Calculated properties

Crystal	Symmetry	System	Functional	Remark	Result
tetragonal (P42/nmc) HfO2 co-doped with Y on 6.25% and Ti on 3.12% of the cation sites, with compensating vacancies on 1.56% of the O sites	-	stress-free, one quasi-random Hf29Y2TiO63 cell	r2SCAN+rVV10	-	mass density ρ 10.055 g/cm³; effective frequency of the polar phonons 215 cm⁻¹
tetragonal titanium dioxide (TiO2)	P4_2/mnm	cleavage along the (100) plane, rutile-type structure, cut between atomic planes 0.50 Å apart, with O outermost on both sides	DFT (r2SCAN)	on a k-mesh that may miss the band edges	calculated energy gap Eg with the separation across the cleavage plane rigidly increased by 0.15 Å 2.23 eV; calculated energy gap Eg with the separation across the cleavage plane rigidly increased by 0.3 Å 2.25 eV; calculated energy gap Eg with the separation across the cleavage plane rigidly increased by 0.45 Å 2.27 eV; calculated energy gap Eg with the separation across the cleavage plane rigidly increased by 0.51 Å 2.28 eV; calculated energy gap Eg with the separation across the cleavage plane rigidly increased by 0.6 Å 2.29 eV; calculated energy gap Eg with the separation across the cleavage plane rigidly increased by 0.8 Å 2.31 eV
amorphous HfO2 with 6.7 OH/nm²	-	reaction MoO2Cl2 → MoO2Cl* + Cl*, 1.19 nm² cell	r2SCAN+rVV10	not checked against measurements; one patch of a glass that a learned potential made; other bonds change too	reaction energy to the adsorbed products, relative to the separated reactants -1.87 eV
gas-phase reaction Cu(acac)2 → Cu(acac)(CH3) + CH3C(O)CHCO	-	acac: acetylacetonate	rev-vdW-DF2//PBE0-D3(BJ)	not checked against measurements	enthalpy of reaction at 298 K 230.8 kJ mol⁻¹
amorphous 2:1:3 indium-gallium-zinc oxide	-	Ga atom (bonded to 4 O; 3.64 Å from the defect) at an O vacancy (charge 0; the missing O was bonded to 2 In, 1 Ga and 1 Zn; nearest metals In at 1.9 Å, In at 2.2 Å, Ga at 2.4 Å, Zn at 3.0 Å and Zn at 3.4 Å)	DFT (r2SCAN)	such values missed their lab check; a learned potential made the glass; includes a lasting rearrangement of the glass	⁷¹Ga C_Q 15.7 MHz; EFG asymmetry parameter η 0.83
wurtzite AlN doped with 16.7% Sc on the cation sites	-	(0001) film at +3% biaxial strain, one quasi-random Al40Sc8N48 cell	r2SCAN+rVV10	not checked against measurements	cell parameter a 3.275 Å; cell parameter c 4.850 Å
decomposition of surface-bound SiF to F* and Si* on Si-terminated TaSi2 (10-12)	-	-	harmonic transition-state theory on optB88-vdW//rev-vdW-DF2	the same calculation in rev-vdW-DF2 missed its lab check on barriers; the surface itself rearranges; the barrier may be too low, as DFT didn't follow the whole path; a much lower path may exist	log10 k_fwd (s⁻¹) at 200 °C 1.3; log10 k_fwd (s⁻¹) at 300 °C 3.3; log10 k_fwd (s⁻¹) at 400 °C 4.8; log10(k_rev/s⁻¹) at 300 °C, per site at unit coverages 4.3
tetragonal copper dialuminide (CuAl2)	I4/mcm	antisite–interstitial pair (Al_Cu + Cu_i), lowest such form found	RPBE + dilute-defect thermodynamics with r2SCAN vibrations	not checked against measurements	log10 ceq (per lattice site) at 400 °C, stoichiometric composition -7.1; log10 of the equilibrium defect site fraction (per lattice site) at 400 °C, 0.2 at.% Al excess -6.7; log10 of the equilibrium defect site fraction (per lattice site) at 400 °C, 0.2 at.% Cu excess -7.5
Si(110), H-capped at every top Si atom, with Cl in place of 4.8 H per nm²	-	removal of one surface atom as SiCl4(g), 1.25 nm² cell	r2SCAN+rVV10	not checked against measurements; an upper bound	ΔE_rem (minimum over sites found, any ligands supplied by the surface) 5.63 eV
4H-silicon carbide	-	germanium substituting for carbon, 4H polytype, hexagonal (h) C site, charge +1, 1 unpaired electron, no free-carrier scattering, averaged over directions	r2SCAN + T-matrix and Boltzmann transport	this method missed its lab check on dopants that give free carriers; the defect's scattering is probably a little low; leaves out scattering by the defect's spin or reorientation; rough, as its electronic state depends on the k-points	defect concentration for a 10% reduction in lattice thermal conductivity at 300 K 1.6e+18 cm^-3; defect concentration for a 50% reduction in lattice thermal conductivity at 300 K 3.6e+19 cm^-3
(CH3)2NNH2* → N(CH3)2* + NH2* on Ir(111)	-	-	RPBE//rev-vdW-DF2	not checked against measurements	ΔEr (each adsorbed species calculated separately) -0.81 eV
excess Mo atom in non-crystalline Al2O3	-	Fermi level at mid-gap	DD-PBE0 on r2SCAN geometries	not checked against measurements; a learned potential made the glass; a higher charge may be more stable	preferred charge state 3 e
polar Pca2₁ phase of HfO2 with 6.25 cat.% Y and 6.25 cat.% Ta	-	(001) film at -2% biaxial strain, one quasi-random Hf28Y2Ta2O64 cell, single domain, axis 1 the long one and 3 along the polarization as counted from fluorite	DFT (PBEsol)	not checked against measurements	effective thin-film piezoelectric coefficient d33,f (substrate-clamped, along the surface normal) -1.88 pm/V
amorphous SiO2 with 4.1 OH per nm²	-	MoO2Br2 adsorbed on a full inhibitor layer of bis(dimethylamino)dimethylsilane (bound by SiMe2(NMe2)2 + H* → SiC4H12N* + C2H7N; 2.1 per nm²), less one molecule per cell,, 1.45 nm² cell	HSE06-D3(BJ)//r2SCAN+rVV10	not checked against measurements; one patch of a glass that a learned potential made; the reference layer relaxed to a lower form; the slab has a lower form	molecular adsorption energy (negative if bound) -0.79 eV
cyclo[C(CH2CH3)(SiI)CHCHCHCH] adsorbed on Ru/Si-terminated CsCl-type RuSi(110)	-	-	rev-vdW-DF2	this method missed its lab check	formation energy relative to CH4(g), SiH4(g), HI(g) and H2(g) 4.35 eV
SiMe2(NMe2)2 adsorbed on bare Ti(0001)	-	coverage 0.84 per nm², reacted: split into SiC4H10N (on Ti), 2 × H (on Ti) and C2H6N (on Ti), 1 Si-N and 2 C-H bonds opened	r2SCAN+rVV10	this method missed its lab check; the slab's magnetism is unchecked; the slab's magnetism is probably much exaggerated; other products may be lower	ΔE_ads, reactive, from the gas phase (exothermic < 0) -4.12 eV
amorphous 1:1:4 indium-gallium-zinc oxide	-	In atom (neighbours O at 2.09, 2.11, 2.24, 2.34 and 2.49 Å; nearest metal Zn at 2.94 Å; 1.93 Å from the defect) with the most spin in its sphere at an O vacancy (charge +1; the missing O was bonded to 1 In, 1 Ga and 1 Zn; nearest metals In at 1.9 Å, Zn at 2.2 Å, Ga at 2.8 Å, Zn at 3.1 Å and Zn at 3.3 Å)	HSE06 on r2SCAN geometries	not checked against measurements; a learned potential made the glass; it may ionize in a larger cell; this method's Ga and In couplings were 30 to 70% too small in two measured radicals; the isotropic part lacks core polarization; this form is never the stable one in HSE06	¹¹⁵In isotropic hyperfine coupling constant 4493 MHz; smallest-magnitude principal value of the ¹¹⁵In hyperfine tensor 4428 MHz; second-strongest principal hyperfine coupling to the indium-115 nucleus 4431 MHz; ¹¹⁵In A-tensor principal value (largest by absolute value) 4620 MHz
CH3CCCCH adsorbed on Mo(110)	-	-	rev-vdW-DF2	this method missed its lab check on binding energies	harmonic Gibbs free energy of adsorption at 10 Pa and 200 °C -4.23 eV; harmonic Gibbs free energy of adsorption at 10 Pa and 300 °C -3.93 eV; harmonic Gibbs free energy of adsorption at 10 Pa and 400 °C -3.63 eV
zinc-blende indium phosphide	-	vanadium substituting for indium	r2SCAN+rVV10	-	Bader charge on V for defect charge state q = +1 1.37 e; Bader charge on V for defect charge state q = 0 1.32 e
an isolated pair of neutral H and O atoms	-	lowest electronic state found, classical scattering by the repulsive part of the potential, by centre-of-mass energy	scalar-relativistic PBE0	not checked against measurements	diffusion cross section at 100 eV 0.374 Å²; diffusion cross section at 300 eV 0.151 Å²; diffusion cross section at 1000 eV 0.0381 Å²
the reaction Ru(acac)2(CO)2* → Ru(acac)2(CO)* + CO* on Ru(0001) precovered with 1.9 acac per nm²	-	1.59 nm² cell, acac: acetylacetonate	rev-vdW-DF2	this method missed its lab check on clean surfaces' barriers; the saddle has no imaginary mode on a rigid slab; it binds differently on the clean surface	ΔETS relative to the clean surface (gas-phase reference for both) 1.16 eV
hexagonal Al-W compound Al5W	P6_322	r2SCAN structure	HSE06 + Boltzmann transport with a constant relaxation time	the same calculation in r2SCAN missed its lab check on Hall coefficients for a constant mean free path	weak-field ordinary Hall coefficient at 295 K with the magnetic field along the a axis -4.05 ×10⁻¹⁰ m³/C; ordinary weak-field Hall coefficient at 295 K with the field along the c axis (negative for electron-like carriers) -1.09 ×10⁻¹⁰ m³/C; orientation-averaged normal Hall coefficient at 295 K (low field, negative for n-type conduction) -3.07 ×10⁻¹⁰ m³/C
Sb cluster with 2 atoms on a free-standing MoS2 single layer containing V_S at one in 16 top S sites	-	unreacted with the surface	rev-vdW-DF2	the same calculation in r2SCAN+rVV10 missed its lab check; the flat form isn't level	energy of the heaped or upright form less the flat-lying form 0.05 eV
amorphous Ta2O5 with 4.7 OH/nm²	-	tetrakis(dimethylamido)hafnium adsorbed on a full inhibitor layer of butanethiol (bound by BuSH + OH* → C4H9S* + H2O; 3.1 per nm²), 1.27 nm² cell	transition-state theory on ωB97M-V//r2SCAN+rVV10	not checked against measurements; one patch of a glass that a learned potential made; the slab has a lower form; with estimated vibrations	Arrhenius Ea for molecular desorption at 250 °C 1.58 eV; decadic logarithm of the molecular desorption rate constant in s⁻¹ at 150 °C 4.9; decadic logarithm of the molecular desorption rate constant in s⁻¹ at 250 °C 8.5; decadic logarithm of the molecular desorption rate constant in s⁻¹ at 350 °C 10.9